Calculated properties

formula; space group; method; modulus of rigidity (G) [GPa]; E-modulus [GPa]
Th5Be4Ga2Ge2Si3; Cmcm; r2SCAN meta-GGA; 60; 151
tetragonal Ga2S2Se2Zn; P-421m, no. 113; r2SCAN meta-GGA; 30; 74
orthorhombic LaNaO6Ti2; Pmc21, no. 26; r2SCAN meta-GGA; 83; 211
monoclinic AlMg2NaTe4; Pc, no. 7; r²SCAN+rVV10; 10; 26
rhombohedral C4Sn3Ta2Ti4; R3m, no. 160; r2SCAN meta-GGA; 106; 260
Ca2CoMoO6; P21/c; r²SCAN+U; 72; 186
tetragonal HgTe4Zn3; I-42m, no. 121; r2SCAN meta-GGA; 22; 57
monoclinic Cs2Se3Te; P21/c, no. 14; r²SCAN+rVV10; 6; 14
La4V3SiO16; P1; r²SCAN+U; 41; 109
orthorhombic O16W7; Imm2, no. 44; r²SCAN+U; 79; 209
orthorhombic Ca2NiSi3; Pmmn, no. 59; DFT (PBEsol); 49; 121
tetragonal MoN3W2; P4mm, no. 99; r2SCAN meta-GGA; 232; 573
ScPtGe; Pnma; r2SCAN meta-GGA; 54; 144
EuAl4; I4/mmm; r2SCAN meta-GGA; 33; 83
rhombohedral Be7CuZn4; R-3m, no. 166; r2SCAN meta-GGA; 90; 217
tetragonal Bi2KRbTi4W10; P4mm, no. 99; r²SCAN+rVV10; 33; 80